the reaction acac* + HCOOH* → Hacac* + HCOO* on Cu(111), Hacac: acetylacetone (enol), acac: acetylacetonate
functional: RPBE//rev-vdW-DF2
remark: no saddle, as the path falls straight to the products
energy of the proposed path's top above the separately adsorbed reactants: 0.68 eV

the reaction HI* + O* → OH* + I* on Al-terminated NiAl(100)
functional: RPBE//rev-vdW-DF2
remark: probably too high; no saddle, as the path falls straight to the products; the top lies below the separated reactants or products
energy of the proposed path's top above the separately adsorbed reactants: -0.08 eV